When Ru 3-atom cluster on α-cristobalite SiO2(101) with 4.9 Cl per square nanometre (before reaction with the surface) is calculated with r2SCAN+rVV10 (remark: this method missed its lab check; rests on an intact structure that is metastable against reacting with the surface), the energy of the heaped or upright form less the flat-lying form is 0.01 eV.